Calculated properties

β-Ga2O3 [C2/m], nearest-neighbor H_i–O_i pair, net spin 1 μB at charge +2 and 0 μB at charge +1
functional: HISS
remark: the pair isn't bound at some charges; such values missed their lab check
vertical PL energy, conduction band electron captured by the defect at q = +2: 2.10 eV